DFT results

Formula	Space group	Case	Theory	Remark	Result
Si	Fd-3m	interstitial He at the perfect screw dislocation, Burgers vector 1/2⟨110⟩, line along ⟨110⟩, core structure: glide set, reconstructed with a double period, one defect per 15.4 Å of line	r²SCAN	this method missed its lab check; the clean core has a lower form, which was corrected for	defect–dislocation interaction energy, attraction counted as positive, Fermi energy 0.21 eV above the valence band edge 0.65 eV; defect–dislocation interaction energy, attraction counted as positive, Fermi energy 0.57 eV above the valence band edge 0.65 eV
SiC	No. 216	P_Si substitutional defect at a 90° Shockley partial with Si core, Burgers vector 1/6⟨112⟩, line along ⟨110⟩, glide plane (111), core structure: glide set, with the double-period reconstruction, one defect per 12.3 Å of line	HSE06 on r2SCAN geometries	the same calculation in r2SCAN missed its lab check in Si	defect–dislocation interaction energy, attraction counted as positive, Fermi energy 0.64 eV above the valence band edge 0.68 eV; defect–dislocation interaction energy, attraction counted as positive, Fermi energy 2.23 eV above the valence band edge 0.68 eV